1. isolated O$_2$ molecule on free-standing 1L h-BN with a 4-atom pore formed by removing one N and its three nearest neighbours, whose 6 rim atoms are each bonded to one H, permeation TS: r²SCAN+rVV10 mean outward in-plane relaxation of the nearest atoms around the opening, away from the guest 0.10 Å, maximum atomic displacement Δr$_{max}$ within the membrane 0.35 Å, energy penalty for distortion of the host sheet 0.20 eV, total spin magnetic moment 2 μB
2. isolated HCl molecule on unsupported graphene with a V$_6$ pore (one hexagon removed) terminated by 6 H atoms, one per edge atom, permeation TS: r²SCAN+rVV10 opening enlargement, mean lateral displacement of the nearest H atoms away from the guest 0.15 Å, opening enlargement, mean lateral displacement of the nearest C atoms away from the guest 0.07 Å